Calculated properties

Experimentally, AgO (P21/c) has a band gap of 0.7 eV (monoclinic). According to WC, monoclinic silver(I,III) oxide (remark: doubtful) has a calculated band gap of 0.00 eV.
At the MACE-MPA-0 (machine-learned potential) level, Ca2ZrPbO6 in P4/mmm shows a volume of 14.8 Å³/atom.
According to PBEsol, YSc6N7 in R-3m (-1.5% biaxial strain parallel to (0001)) has a calculated band gap of 0.00 eV.
At the HSE06@PBE level, Ga3AlP4 in P3m1 (uniaxially strained by +1% along [0001]) shows a calculated band gap of 2.13 eV.
According to GW (G0W0@PBE), tetragonal perovskite PTO has a calculated band gap of 3.60 eV.
At the PET-OMAD-S (machine-learned potential) level, GaAlO3 in R32 (under 7.5 GPa pressure) (remark: without LO-TO splitting) shows a highest zone-center phonon frequency of 727 cm-1.
According to r2SCAN, TaVO5 in P21/m has a formation energy of -2.77 eV/atom.
According to LDA, YSc2In2N5 in R3m has a mean electron effective mass of 0.54 m_e.
According to r2SCAN+D3(BJ)-ATM, Hf2SnSiO8 in I-4m2 (remark: without LO-TO splitting) has a highest zone-center phonon frequency of 959 cm-1.
At the PBEsol level, CaCeFe2O6 in R32 (under 8 GPa pressure) (remark: doubtful) shows a density of states within about 0.2 eV of the Fermi level of 0.809 states/eV per atom and a spin polarisation near the Fermi level of -63.17 %.
According to PBE+U, AgTl2CrF6 in Fm-3m has a largest spin moment on one atom of 2.930 μB.
At the PBEsol level, FeNiB2 in Amm2 shows a lattice constant a of 2.990 Å, a lattice constant b of 2.869 Å, a lattice constant c of 7.283 Å, a density of 7.240 g/cm³ and a mean distance to the nearest neighbour of 1.952 Å.
According to PBEsol, Zn3CdSn2O8 in Pm (-1.2% uniaxial strain along [001]) has a mean electron effective mass of 0.16 m_e.
Experimentally, unstrained Si3N4 (c (cubic), Fd-3m) has a band gap of 4.8 eV. At the r2SCAN+rVV10 level, beta-silicon nitride in P63/m (biaxially strained by +2.4% in the (0001) plane, cell otherwise fixed) shows a calculated smallest direct gap of 4.883 eV.
According to HSE06@PBE, CdPSe3 in R-3 (biaxially strained by +2% in the (0001) plane, cell otherwise fixed) has a calculated smallest direct gap of 2.149 eV.
According to PBE0@PBE, Pb2GaSbO6 in P4/mmm (+2% biaxial strain in the (100) plane, other dimensions held) has a calculated smallest direct gap of 2.254 eV.